## tetragonal Sc2Ti2GaGe in No. 99, 1 + 1 superlattice
optPBE-vdW results
remark: doubtful: it includes the strain energy of another functional's geometry
formation energy per atom: -0.58 eV per atom

## tetragonal TaNbMo6 in No. 123, 1 + 1 superlattice
LDA results
remark: doubtful: it includes the strain energy of another functional's geometry
formation energy per atom: -0.09 eV per atom

## orthorhombic BaSrFe2Co2P4 in No. 21, 2 + 2 superlattice
LDA results
remark: doubtful: it includes the strain energy of another functional's geometry
formation energy per atom: -1.00 eV per atom

## Hf2GaC in R3m
RPA@r2SCAN results
formation energy per atom: -0.77 eV per atom

## trigonal La2CoNi in No. 164, 1 + 1 superlattice
RPA@PBEsol results
remark: doubtful: it includes the strain energy of another functional's geometry
formation energy per atom: -0.03 eV per atom

## hexagonal Ti2GaGe in No. 194
LDA results
remark: doubtful: it includes the strain energy of another functional's geometry
formation energy per atom: -0.33 eV per atom

## orthorhombic AgAuCu2Co2Sn2 in No. 47, 1 + 1 superlattice
HSE06 results
formation energy per atom: 0.28 eV per atom

## hexagonal Ni4BC in No. 187, 1 + 1 superlattice
RPA@r2SCAN results
formation energy per atom: 0.18 eV per atom

## BaLaLuO2 in Pmmn, 2 + 2 superlattice
r2SCAN results
formation energy per atom: -2.45 eV per atom

## tetragonal SrCaPt4Sb4 in No. 99, 1 + 1 superlattice
r2SCAN results
formation energy per atom: -0.82 eV per atom

## tetragonal CoPdNi6Ge4 in No. 99, 1 + 1 superlattice
LDA results
remark: doubtful: it includes the strain energy of another functional's geometry
formation energy per atom: -0.29 eV per atom

## orthorhombic FeRuSi4 in No. 51, 2 + 2 superlattice
r2SCAN results
formation energy per atom: -0.29 eV per atom